First-principles data

crystal, symmetry, system, theory, remark, result
(110)-oriented HfGeTe4 surface, Cmc21, t_film = 7.7 Å, DFT-PBEsol, -, IP 4.85 eV
(101)-oriented Ni2BaP2 surface, I4/mmm, t_film = 3.8 Å, WC, doubtful, electronic DOS in a window of about ±0.2 eV centered on the Fermi energy 0.382 states/eV per atom
GaMo6Sb, Pm-3, "neutral Mo_Ga defect, 32-atom supercell, referenced to the pure elements", DFT-PBE, -, formation energy E_f 1.49 eV
MgSb2O6, P42/mnm, "(100) surface, 7.0 Å film", r2SCAN+D4, -, electron affinity χ 6.19 eV
MgBr2, -, two-dimensional crystal, PBE+D3(BJ), -, IP 7.25 eV
Sb2S3, R-3m, "two-dimensional crystal, 2L", DFT-HSE06, -, electron affinity χ 5.01 eV
(010)-oriented HfSiO4 surface, Cmmm, t_film = 13.0 Å, DFT-PBEsol, -, IP 7.23 eV
Zn5MgTe6, P1, "neutral V_Zn defect (site 2 of 5), supercell size: 24 atoms", revTPSS, "doubtful: the moment doesn't fit the electron count, so bands are partly filled on this k-mesh", net magnetic moment of the simulation cell (spin only) 0.539 μ_B; maximum local spin moment 0.079 μ_B
(11-20)-oriented ordered Sn0.25Si0.25Ge0.5 surface, R3m, 6.2 Å thick hydrogen-passivated film, PBE+D3(BJ), -, theoretical Eg 1.38 eV
In3Sb, Pmm2, -, DFT-r2SCAN, -, E_f 0.05 eV atom⁻¹
Pb2Si3C5, C2, -, DFT-PBE, -, min. internuclear distance 1.887 Å
WMoS4, Cm, "sheet, 1 layer", DFT (LDA), -, cleavage energy 0.33 J m-2
(11-20)-oriented PbSrF4 surface, R-3m, t_film = 8.3 Å, DFT-PBE, -, electron affinity χ 1.23 eV
(100)-oriented WGeSi surface, P4/nmm, t_film = 11.4 Å, DFT-PBEsol, -, work function φ 4.86 eV
Al2HfO5, Cmcm, -, DFT-r2SCAN, doubtful, effective mass of electrons 0.44 mₑ
(11-20)-oriented ordered Hg0.5Zn0.5S0.5Se0.5 surface, R3m, t_film = 4.1 Å, HSE06@PBE, -, IP 6.35 eV